First-principles data

[r2SCAN+rVV10] wurtzite BeTe (P63mc): E_form = -0.46 eV per atom